Task: estimate the r2SCAN+rVV10 result for the reaction I* + H* → HI(g) (recombinative desorption) at two neighbouring top atoms (Si-I and Ge-H) on otherwise H-terminated Si(111) (cell cross-section 1.15 nm² parallel to the surface).
Answer: difference in zero-point energy between the separated products and the reactant state (products minus reactant) -0.09 eV

Task: estimate the r2SCAN+rVV10 result for the reaction Zr-O + H2 → Zr-H + H-O of one molecule with one Zr-O bond in a-Zr2Al2O7 (one representative scissile bond (2.21 Å), attacked Zr centre bound to 7 O, leaving-group O bound to 2 Al and 1 Zr at 97° and 139° to the scissile bond) (remark: a learned potential made the glass; other bonds change too; the attacked bond doesn't fully break).
Answer: reaction-energy zero-point correction ΔZPE (free gas and pristine glass as reference) 0.27 eV

Q: What does r2SCAN+rVV10 give for the reaction O-SiH2(NEt2)* + OH → O-SiH2(NEtCHMe)* + H2O (hydrogen abstraction by a radical; following O-H* + SiH2(NEt2)2 → O-SiH2(NEt2)* + HNEt2; the grafted Si is bonded to one O of the surface) on low-cristobalite SiO2(101) carrying 4.9 single (Q³) SiOH groups per 100 Å² (calculated in a cell of 1.63 square nanometers)?
A: The zero-point energy correction to the reaction energy (separated reactants to separated products) is -0.04 eV.